DFT results

[r2SCAN+rVV10] hydrogenated amorphous silicon carbonitride (a-SiCN:H, 21 at.% H, Si46N32C26H28 cell), one Ne atom, at the limiting constriction of one cell, ringed by 6 Si, 3 C and 3 N atoms, centre 0.69 Å from the nearest atom of the unperturbed matrix, nearest contact Ne–H at 2.15 Å, in the transition state (remark: the glass is a bond-switching model; bonds of the glass change): maximum guest harmonic frequency in the frozen-host approximation = 370 cm^-1, ω_harm of the guest (2nd highest mode, fixed host) = 210 cm^-1
[r2SCAN+rVV10] OSG network (SiCOH) of composition Si22C22O33H66 with as many CH3 groups as silicon atoms, one CO2 molecule, transition-state structure in one cell's limiting constriction, whose centre lies 2.23 Å from the nearest atom of the undistorted network, shortest contact 2.40 Å from guest O to host H (remark: the glass is a bond-switching model; one of the path's saddles is unconfirmed, so the barrier may be too low): harmonic vibrational frequency of the guest's 7th highest mode with the glass atoms frozen = 60 cm^-1
[r2SCAN+rVV10] organosilicate glass (SiCOH) with CH3/Si = 1/3 (Si30C10O55H30 model), one Ne atom, one cell's permeation bottleneck, transition state, inside a 11 Si/11 O ring, center 1.74 Å from the nearest original glass atom position, tightest contact 2.16 Å from Ne to H (remark: the glass is a bond-switching model): maximum guest harmonic frequency in the frozen-host approximation = 250 cm^-1, ω_harm of the guest (2nd highest mode, fixed host) = 90 cm^-1
[r2SCAN+rVV10] Si4O5N2 with an amorphous structure, one triplet O2 molecule, at one cell's bottleneck, in a ring of 6 Si, 1 N and 5 O atoms, centred 2.01 Å from the nearest atom of the undisturbed glass, closest contact O to O 2.48 Å, at the transition state (remark: a learned potential made the glass; the search can miss sites where the gas takes an electron or reacts): maximum guest harmonic frequency in the frozen-host approximation = 1590 cm^-1, ω_harm of the guest (2nd highest mode, fixed host) = 310 cm^-1, 3rd highest harmonic eigenfrequency of the guest with the glass immobilised = 290 cm^-1, harmonic vibrational frequency of the guest's 4th highest mode with the glass atoms frozen = 240 cm^-1, harmonic vibrational frequency of the guest's 5th highest mode with the glass atoms frozen = 190 cm^-1
[r2SCAN+rVV10] amorphous SiC:H with a hydrogen content of 42 at.% (simulation cell Si40C44H60), one Xe atom, transition-state structure in one cell's limiting constriction, whose centre lies 1.59 Å from the nearest atom of the undistorted network, shortest contact 2.15 Å from guest Xe to host H (remark: the glass is a bond-switching model): maximum guest harmonic frequency in the frozen-host approximation = 170 cm^-1, ω_harm of the guest (2nd highest mode, fixed host) = 100 cm^-1
[r2SCAN+rVV10] porous organosilicate glass (SiCOH) with two methyl groups to three Si (modelled as Si27C18O45H54), one triplet O2 molecule, at one cell's bottleneck, centred 2.96 Å from the nearest atom of the undisturbed glass, closest contact O to H 2.92 Å, at the transition state (remark: the glass is a bond-switching model; the search can miss sites where the gas takes an electron or reacts; a lower path may be missing; the top is approximate, as no saddle converged): maximum guest harmonic frequency in the frozen-host approximation = 1640 cm^-1, ω_harm of the guest (2nd highest mode, fixed host) = 50 cm^-1, 3rd highest harmonic eigenfrequency of the guest with the glass immobilised = 50 cm^-1, harmonic vibrational frequency of the guest's 4th highest mode with the glass atoms frozen = 50 cm^-1
[r2SCAN+rVV10] borophosphosilicate glass (Si28B6P4O75, B:P:Si = 3:2:14), one NH3 molecule, static geometry at the minimum-energy site of one simulation cell, centre 2.04 Å from the closest atom of the guest-free glass, closest contact N···B = 1.61 Å (remark: the glass is a bond-switching model): harmonic vibrational frequency of the guest's 7th highest mode with the glass atoms frozen = 990 cm^-1, harmonic vibrational frequency of the guest's 8th highest mode with the glass atoms frozen = 940 cm^-1, harmonic vibrational frequency of the guest's 9th highest mode with the glass atoms frozen = 540 cm^-1, harmonic vibrational frequency of the guest's 10th highest mode with the glass atoms frozen = 410 cm^-1, harmonic vibrational frequency of the guest's 11th highest mode with the glass atoms frozen = 310 cm^-1, harmonic vibrational frequency of the guest's 12th highest mode with the glass atoms frozen = 280 cm^-1
[r2SCAN+rVV10] amorphous SiBCN with 8 at.% H (Si28B24N54C8H10 model), one CH4 molecule, static geometry at the minimum-energy site of one simulation cell, centre 2.42 Å from the closest atom of the guest-free glass, closest contact H···H = 2.20 Å (remark: the glass is a bond-switching model; for the intact gas, which may also react with the glass): harmonic vibrational frequency of the guest's 7th highest mode with the glass atoms frozen = 1320 cm^-1, harmonic vibrational frequency of the guest's 8th highest mode with the glass atoms frozen = 1310 cm^-1, harmonic vibrational frequency of the guest's 9th highest mode with the glass atoms frozen = 1310 cm^-1, harmonic vibrational frequency of the guest's 10th highest mode with the glass atoms frozen = 280 cm^-1, harmonic vibrational frequency of the guest's 11th highest mode with the glass atoms frozen = 180 cm^-1, harmonic vibrational frequency of the guest's 12th highest mode with the glass atoms frozen = 150 cm^-1
[r2SCAN+rVV10] amorphous SiOₓ with x = 1.75 (modelled as Si40O70), one H2O molecule, at one cell's bottleneck, in a ring of 8 Si and 7 O atoms, centred 2.43 Å from the nearest atom of the undisturbed glass, closest contact H to O 1.85 Å, at the transition state (remark: the glass is a bond-switching model): maximum guest harmonic frequency in the frozen-host approximation = 3860 cm^-1, ω_harm of the guest (2nd highest mode, fixed host) = 3740 cm^-1, 3rd highest harmonic eigenfrequency of the guest with the glass immobilised = 1620 cm^-1, harmonic vibrational frequency of the guest's 4th highest mode with the glass atoms frozen = 430 cm^-1, harmonic vibrational frequency of the guest's 5th highest mode with the glass atoms frozen = 350 cm^-1, harmonic vibrational frequency of the guest's 6th highest mode with the glass atoms frozen = 300 cm^-1
[r2SCAN+rVV10] H12Si108 model of a-Si:H with 10% H, one CH4 molecule, at one cell's bottleneck, in a ring of 11 Si atoms, centred 2.05 Å from the nearest atom of the undisturbed glass, closest contact H to Si 1.78 Å, at the transition state (remark: a learned potential made the glass; bonds of the glass change; a lower path may be missing): harmonic vibrational frequency of the guest's 13th highest mode with the glass atoms frozen = 380 cm^-1, harmonic vibrational frequency of the guest's 14th highest mode with the glass atoms frozen = 320 cm^-1
[r2SCAN+rVV10] P-doped silica glass (PSG, atomic P/Si = 1/8, Si32P4O74 supercell), one Cl2 molecule, static geometry at the minimum-energy site of one simulation cell, centre 3.07 Å from the closest atom of the guest-free glass, closest contact Cl···O = 3.00 Å (remark: the glass is a bond-switching model): maximum guest harmonic frequency in the frozen-host approximation = 550 cm^-1, ω_harm of the guest (2nd highest mode, fixed host) = 110 cm^-1, 3rd highest harmonic eigenfrequency of the guest with the glass immobilised = 100 cm^-1, harmonic vibrational frequency of the guest's 4th highest mode with the glass atoms frozen = 80 cm^-1, harmonic vibrational frequency of the guest's 5th highest mode with the glass atoms frozen = 60 cm^-1, harmonic vibrational frequency of the guest's 6th highest mode with the glass atoms frozen = 50 cm^-1
[r2SCAN+rVV10] HfO2 with an amorphous structure, one N2 molecule, static geometry at the minimum-energy site of one simulation cell, centre 1.79 Å from the closest atom of the guest-free glass, closest contact N···O = 2.26 Å (remark: a learned potential made the glass; bonds of the glass change; for the intact gas, which may also react with the glass): maximum guest harmonic frequency in the frozen-host approximation = 2450 cm^-1, ω_harm of the guest (2nd highest mode, fixed host) = 390 cm^-1, 3rd highest harmonic eigenfrequency of the guest with the glass immobilised = 360 cm^-1, harmonic vibrational frequency of the guest's 4th highest mode with the glass atoms frozen = 350 cm^-1, harmonic vibrational frequency of the guest's 5th highest mode with the glass atoms frozen = 260 cm^-1, harmonic vibrational frequency of the guest's 6th highest mode with the glass atoms frozen = 240 cm^-1
[r2SCAN+rVV10] amorphous AlN, one H2 molecule, at one cell's lowest site, centred 2.37 Å from the nearest atom of the undisturbed glass, closest contact H to N 2.21 Å, at rest (remark: a learned potential made the glass; for the intact gas, which may also react with the glass): maximum guest harmonic frequency in the frozen-host approximation = 4100 cm^-1, ω_harm of the guest (2nd highest mode, fixed host) = 790 cm^-1, 3rd highest harmonic eigenfrequency of the guest with the glass immobilised = 550 cm^-1, harmonic vibrational frequency of the guest's 4th highest mode with the glass atoms frozen = 460 cm^-1, harmonic vibrational frequency of the guest's 5th highest mode with the glass atoms frozen = 400 cm^-1, harmonic vibrational frequency of the guest's 6th highest mode with the glass atoms frozen = 210 cm^-1
[r2SCAN+rVV10] amorphous HfSiO4, one H2 molecule, at one cell's bottleneck, in a ring of 4 Hf, 2 Si and 6 O atoms, centred 2 Å from the nearest atom of the undisturbed glass, closest contact H to O 2.10 Å, at the transition state (remark: a learned potential made the glass): maximum guest harmonic frequency in the frozen-host approximation = 4440 cm^-1, ω_harm of the guest (2nd highest mode, fixed host) = 760 cm^-1, 3rd highest harmonic eigenfrequency of the guest with the glass immobilised = 460 cm^-1, harmonic vibrational frequency of the guest's 4th highest mode with the glass atoms frozen = 370 cm^-1, harmonic vibrational frequency of the guest's 5th highest mode with the glass atoms frozen = 280 cm^-1
[r2SCAN+rVV10] Ta2O5 with an amorphous structure, one Ar atom, saddle-point configuration at one amorphous cell's Ta5O5 ring bottleneck, nearest atom 0.56 Å from the center in the gas-free matrix, minimum penetrant–matrix distance Ar–O 2.55 Å (remark: a learned potential made the glass; bonds of the glass change): maximum guest harmonic frequency in the frozen-host approximation = 320 cm^-1, ω_harm of the guest (2nd highest mode, fixed host) = 270 cm^-1
[r2SCAN+rVV10] densified amorphous SiO2, one N2 molecule, at one cell's bottleneck, in a ring of 7 Si and 7 O atoms, centred 1.93 Å from the nearest atom of the undisturbed glass, closest contact N to O 2.45 Å, at the transition state (remark: the glass is a bond-switching model): maximum guest harmonic frequency in the frozen-host approximation = 2480 cm^-1, ω_harm of the guest (2nd highest mode, fixed host) = 340 cm^-1, 3rd highest harmonic eigenfrequency of the guest with the glass immobilised = 270 cm^-1, harmonic vibrational frequency of the guest's 4th highest mode with the glass atoms frozen = 240 cm^-1, harmonic vibrational frequency of the guest's 5th highest mode with the glass atoms frozen = 230 cm^-1
[r2SCAN+rVV10] hydrogenated amorphous silicon carbonitride (a-SiCN:H, 39 at.% H, Si36N22C28H54 cell), one CO2 molecule, transition-state structure in one cell's limiting constriction, whose centre lies 1.96 Å from the nearest atom of the undistorted network, shortest contact 2.12 Å from guest C to host H (remark: the glass is a bond-switching model; for the intact gas, which may also react with the glass): harmonic vibrational frequency of the guest's 7th highest mode with the glass atoms frozen = 130 cm^-1, harmonic vibrational frequency of the guest's 8th highest mode with the glass atoms frozen = 120 cm^-1
[r2SCAN+rVV10] amorphous hydrogenated carbon (a-C:H) containing 36 at.% hydrogen (C96H54 model), one H2O molecule, at the TS in the bottleneck ring (17 C) of one supercell, centered 1.56 Å from the nearest atom of the undistorted network, nearest contact 1.92 Å (O–H) (remark: the glass is a bond-switching model; for the intact gas, which may also react with the glass): maximum guest harmonic frequency in the frozen-host approximation = 3720 cm^-1, ω_harm of the guest (2nd highest mode, fixed host) = 3590 cm^-1, 3rd highest harmonic eigenfrequency of the guest with the glass immobilised = 1640 cm^-1, harmonic vibrational frequency of the guest's 4th highest mode with the glass atoms frozen = 640 cm^-1, harmonic vibrational frequency of the guest's 5th highest mode with the glass atoms frozen = 380 cm^-1, harmonic vibrational frequency of the guest's 6th highest mode with the glass atoms frozen = 360 cm^-1
[r2SCAN+rVV10] amorphous SiOCN with 11% H (modelled as Si40O40N18C10H14), one HCl molecule, at one cell's lowest site, centred 2.79 Å from the nearest atom of the undisturbed glass, closest contact H to O 1.88 Å, at rest (remark: the glass is a bond-switching model; for the intact gas, which may also react with the glass): maximum guest harmonic frequency in the frozen-host approximation = 2620 cm^-1, ω_harm of the guest (2nd highest mode, fixed host) = 500 cm^-1, 3rd highest harmonic eigenfrequency of the guest with the glass immobilised = 380 cm^-1, harmonic vibrational frequency of the guest's 4th highest mode with the glass atoms frozen = 100 cm^-1, harmonic vibrational frequency of the guest's 5th highest mode with the glass atoms frozen = 70 cm^-1, harmonic vibrational frequency of the guest's 6th highest mode with the glass atoms frozen = 50 cm^-1
[r2SCAN+rVV10] amorphous SiO2 with one OH group to six Si (modelled as Si36O75H6), one H2O molecule, at one cell's bottleneck, in a ring of 7 Si and 7 O atoms, centred 2.04 Å from the nearest atom of the undisturbed glass, closest contact H to O 1.97 Å, at the transition state (remark: the glass is a bond-switching model): maximum guest harmonic frequency in the frozen-host approximation = 3850 cm^-1, ω_harm of the guest (2nd highest mode, fixed host) = 3750 cm^-1, 3rd highest harmonic eigenfrequency of the guest with the glass immobilised = 1620 cm^-1, harmonic vibrational frequency of the guest's 4th highest mode with the glass atoms frozen = 500 cm^-1, harmonic vibrational frequency of the guest's 5th highest mode with the glass atoms frozen = 370 cm^-1, harmonic vibrational frequency of the guest's 6th highest mode with the glass atoms frozen = 310 cm^-1
[r2SCAN+rVV10] GeS2 with an amorphous structure, one Ar atom, saddle-point configuration at one amorphous cell's Ge9S9 ring bottleneck, nearest atom 2.43 Å from the center in the gas-free matrix, minimum penetrant–matrix distance Ar–S 3.12 Å (remark: a learned potential made the glass; the top is approximate, as no saddle converged): maximum guest harmonic frequency in the frozen-host approximation = 140 cm^-1, ω_harm of the guest (2nd highest mode, fixed host) = 100 cm^-1
[r2SCAN+rVV10] Al2SiO5 with an amorphous structure, one N2 molecule, static geometry at the minimum-energy site of one simulation cell, centre 2.6 Å from the closest atom of the guest-free glass, closest contact N···O = 2.67 Å (remark: a learned potential made the glass): maximum guest harmonic frequency in the frozen-host approximation = 2480 cm^-1, ω_harm of the guest (2nd highest mode, fixed host) = 240 cm^-1, 3rd highest harmonic eigenfrequency of the guest with the glass immobilised = 210 cm^-1, harmonic vibrational frequency of the guest's 4th highest mode with the glass atoms frozen = 130 cm^-1, harmonic vibrational frequency of the guest's 5th highest mode with the glass atoms frozen = 120 cm^-1, harmonic vibrational frequency of the guest's 6th highest mode with the glass atoms frozen = 90 cm^-1
[r2SCAN+rVV10] Si3N4 with an amorphous structure, one Kr atom, static geometry at the minimum-energy site of one simulation cell, centre 2.68 Å from the closest atom of the guest-free glass, closest contact Kr···Si = 2.77 Å (remark: a learned potential made the glass): maximum guest harmonic frequency in the frozen-host approximation = 190 cm^-1, ω_harm of the guest (2nd highest mode, fixed host) = 160 cm^-1, 3rd highest harmonic eigenfrequency of the guest with the glass immobilised = 90 cm^-1
[r2SCAN+rVV10] Si36F8O68 model of FSG (SiOF) containing 7 atom % F, one H2O molecule, static geometry at the minimum-energy site of one simulation cell, centre 2.63 Å from the closest atom of the guest-free glass, closest contact H···O = 2.01 Å (remark: the glass is a bond-switching model): maximum guest harmonic frequency in the frozen-host approximation = 3830 cm^-1, ω_harm of the guest (2nd highest mode, fixed host) = 3730 cm^-1, 3rd highest harmonic eigenfrequency of the guest with the glass immobilised = 1590 cm^-1, harmonic vibrational frequency of the guest's 4th highest mode with the glass atoms frozen = 410 cm^-1, harmonic vibrational frequency of the guest's 5th highest mode with the glass atoms frozen = 360 cm^-1, harmonic vibrational frequency of the guest's 6th highest mode with the glass atoms frozen = 270 cm^-1